| Compound | System | Functional | Remark | Result |
|---|---|---|---|---|
| surface reaction Ta(CH₃)₃Cl₂* → Ta(CH₃)₃Cl* + Cl* over Si-terminated TaSi₂(101̄2) with a preadsorbed Cl density of 7.9 per nm² | A = 1.53 nm² | RPBE//rev-vdW-DF2 | the layer has a lower arrangement that the search missed; the surface itself rearranges; counts from the reactant's rearranged layer; the top may be too high, as its layer is in a higher form than the reactant's; may include a further rebuilding of the surface; no saddle was found on the path; it binds differently on the clean surface | peak energy shift ΔE_peak vs. the clean surface (proposed path, gas-referenced energies) 1.03 eV |
| reaction Al(CH3CH(CH2)CH3)3Cl* + ZrCl3* → Al(CH3CH(CH2)CH3)2Cl* + Zr(CH3CH(CH2)CH3)Cl3* on Al-terminated D023-ZrAl3(110) | - | optB88-vdW//rev-vdW-DF2 | this method puts whole depositions too far uphill | energy change of the surface reaction, each species adsorbed on its own -0.76 eV |
| α-Ga2O3 (R-3c) with Ce on 3.12% of the Ga sites (1.3×10²¹ cm⁻³) | periodic array of neutral dopants, at the undoped r2SCAN lattice, site symmetry 3 | r2SCAN | not checked against measurements | average Ce nearest-neighbor distance 2.313 Å; length of the shortest bond to cerium 2.164 Å; longest Ce nearest-neighbor bond length 2.463 Å; off-site displacement of the cerium atom 0.44 Å; total magnetic moment per dopant 0.91 Bohr magnetons; mean radius R_1 of the replaced atom's first coordination shell in the dopant-free host 1.999 Å |
| (2×1)-reconstructed Si(100) surface with each dimer atom capped by a single H | band of the scissor of BH2 bonded to B (one mode per cell) at the reacting site after the step Si-H* + B2H6 → Si-B2H5* + H2, simulation cell of 1.2 nm² | PBEsol | not checked against measurements; the product may have lower forms | per-cell infrared absorption intensity for light polarized normal to the surface 4.0 km/mol |
| polar orthorhombic (Pca21) ZrO2 with Ce on 12.5% of the cation sites, with the dopants filling adjacent cation planes in turn, normal to the polar phase's a axis | stress-free, Zr28Ce4O64 cell | PBEsol | not checked against measurements | mean optical dielectric constant 5.83 |
| bare SnO₂(110) in the rutile structure | ordered monolayer of the phosphonic acid C6H7O3P (R-PO(OH)2 → RPO3H* + H*, R = phenyl, H* on a surface anion), packing density 3.11 molecules/nm², 2 per supercell | r2SCAN+rVV10 on rev-vdW-DF2 geometries | this kind of calculation missed its lab check; sensitive to the slab's thickness; such changes were mostly too negative; a proton has passed between the heads, so the equation gives their average form | surface-dipole contribution to the work function change on coating (vacuum-level step, no band bending) -1.83 eV |
| gaseous NFBr2 | name: dibromofluoroamine | binary-encounter-Bethe (BEB) theory on G0W0 levels//ωB97X-D3(BJ) | not checked against measurements | Maxwellian electron-impact ionization rate coefficient at T_e = 2 eV 2.4e-16 m³/s; Maxwellian electron-impact ionization rate coefficient at T_e = 3 eV 2.1e-15 m³/s; Maxwellian electron-impact ionization rate coefficient at T_e = 5 eV 1.4e-14 m³/s; Maxwellian electron-impact ionization rate coefficient at T_e = 10 eV 7.5e-14 m³/s |
| restructured form of adsorbate-free C54-TiSi₂(001) after adsorbing 5.1 S per nm² | reaction H2S(g) → S(surface) + H2(g), cell area 1.57 nm² | RPBE//r2SCAN+rVV10 | not checked against measurements; a rebuilt layer, which a real surface needn't reach | mean energy change of the reaction on going from zero to this coverage -1.50 eV |